Computed values

Crystal & Space group & System & Theory & Remark & Surface energy σ [J m-2] & experiment \\
\hline
C49 hafnium disilicide (001) surface & - & 9.1 Å thick & PW91 & doubtful: it includes the strain energy of another functional's geometry & 1.49 & - \\
ordered PtGe0.5Si0.5 (110) surface & Pmc2_1, orthorhombic & 9.3 Å thick & r2SCAN & doubtful: it includes the strain energy of another functional's geometry & 0.96 & - \\
rock-salt NaCl & Fm-3m & (110) surface, 12.1 Å film & PET-MAD-S 1.6 (machine-learned potential) & - & 0.39 & NaCl (Fm-3m): surface energy 0.3 J/m² (experimental) \\
Mg3ZnO4 & P4/mmm & (110) surface, 6.4 Å film & rigid-ion Morse (force field) & - & 1.08 & - \\
Ta6Mo (001) surface & C2/m, monoclinic & 7.2 Å thick & r2SCAN & doubtful: it includes the strain energy of another functional's geometry & 2.98 & - \\
ordered Hf0.5Zr0.5O2 (100) surface & Pmmn, orthorhombic & 5.4 Å thick & PET-OMAD-S (machine-learned potential) & - & 1.84 & - \\
Pd3Li (111) surface & Pm-3m, cubic & 6.7 Å thick & PBE & - & 1.16 & - \\
ZnAuGe2 (010) surface & Pmn2_1, orthorhombic & 13.0 Å thick & LDA & doubtful: it includes the strain energy of another functional's geometry & 0.66 & - \\
ordered GaP0.5As0.5 (100) surface & P-4m2, tetragonal & 17.7 Å thick & LDA & doubtful: it includes the strain energy of another functional's geometry & 0.88 & - \\
PbCdSeTe & R3m & (11-20) surface, 8.5 Å film & r2SCAN & - & 0.24 & - \\
MnAu2Al (110) surface & Fm-3m, cubic & 6.8 Å thick & PET-OMat-S (machine-learned potential) & - & 0.90 & - \\
HfGeO4 & I41/a & (101) surface, 8.8 Å film & MACE-MPA-0 (machine-learned potential) & - & 1.43 & - \\